Calculated properties

1. amorphous SiO2 with 4.1 OH per nm², band of the O-H stretch of OH bonded to Hf (the lower in wavenumber of 2 such; one mode per cell) at the reacting site before the step O-H* + O-Hf(OH)3* → (O)2Hf(OH)2* + H2O (earlier: HfCl4 binds at O-H and loses Cl as HCl, then H2O replaces the grafted group's Cl with OH, releasing HCl (three times)), 1.5 nm² cell: DFT-PBEsol (remark: such values missed their lab check in r2SCAN+rVV10; one small patch, and a learned potential made the glass) harmonic wavenumber 3732 cm-1
2. β-Si3N4(0001) with 6.0 NH2/nm² and 6.0 NH/nm², band of the rock of NH2 bonded to Si (mixed with the bend of NH bonded to two Si; the lower in wavenumber of 2 such; one mode per cell) at the reacting site before the step N-MoF5* + N2H4 → N-MoF4(NHNH2)* + HF (earlier: MoF6 binds at N-H and loses F as HF; one surface proton had also moved), cell covering 1.5 square nanometres: rev-vdW-DF2 (remark: such values missed their lab check in r2SCAN+rVV10) harmonic wavenumber 791 cm-1
3. o-hafnium oxide in No. 29, complex formed by Hf-site Si and Hf-site Si (Si_Hf–Si_Hf), charge -2, C1 symmetry, local vibrational mode: the 3rd highest of 7: HSE06 at r2SCAN's lattice (remark: its lab check passed, but had no case like this) harmonic wavenumber 892 cm-1
4. otherwise H-covered Si(110), band of the bend of SiH bonded to three Si (mixed with the bend of SiH bonded to Ge and two Si; one mode per cell) beside the reacting site before the step SiH2Cl2(g) → SiHCl2* + H* (at two bonded surface atoms (bare Ge and bare Ge)), 1.3 nm² cell: rev-vdW-DF2 harmonic wavenumber 617 cm-1